Simulation summary

Crystal; Space group; Functional; Remark; Calculated band gap [eV]
Pm2(CN2)S2; #12; HSE; 4f levels left out; 3.8